Computed values

Crystal	Symmetry	Method	Calculated band gap [eV]	measured
CuNaF2	R-3m	HSE06	3.59	-
C14H10O2	P-1	HSE06	3.33	-
CoFeO5P	Pnma	HSE06	3.20	-
InPaGe2	P4/mmm	HSE06	0.00	-
K4IrO4	C2/m	HSE06	2.40	-
RbFePuS3	P21/m	HSE06	1.35	-
ordered LaRh2Ge0.5Si1.5	P-4m2	r2SCAN	0.00	-
TiCrMn2Te6	R3	HSE06	0.00	-
Ga2Y	P6/mmm	r2SCAN	0.00	band gap = 0 eV (C32, a metal, no gap)
LiAgUBr6	Pnn2	HSE06	2.65	-
MnTeSe	P3m1	r2SCAN+rVV10	0.00	-
Y4Sb3Se	Cmmm	r2SCAN+rVV10	0.00	-
In3Mg13	Amm2	r2SCAN	0.00	-
Ce2AgBr8	C2/m	HSE06	0.59	-
CdK2CsCl5	Immm	HSE06	5.10	-
Ru2Ca2O7	Fd-3m	HSE06	0.84	-
NpNaCsBr6	P-31c	HSE06	3.25	-
InPd8Ge2	Immm	r2SCAN	0.00	-
Rh7Lu4Ge6	Im-3m	r2SCAN	0.00	-
KCaRuCl6	P-31c	HSE06	2.20	-
Mn5AgCl12	C2/m	HSE06	0.98	-
U2CeLi3S6	C2/m	r2SCAN	0.00	-
ordered Cu3Ga0.5Al0.5	P-6m2	r2SCAN	0.00	-
K5CuSb2	R-3m	HSE06	1.50	-